{"compound": "Hf3Ti2S4Se6", "space_group": "Cm", "system": "sheet, 1 layer", "method": "HSE06+D3(BJ)", "calculated minimum direct energy gap [eV]": 0.903}